Calculated properties

zinc-blende MnTe, +1.5% biaxial strain in the (111) plane by MS-PBEl => largest spin moment on one atom 4.458 μB; vs experiment: unstrained MnTe (NiAs type, P63/mmc): ordered moment 5 μB (for Mn)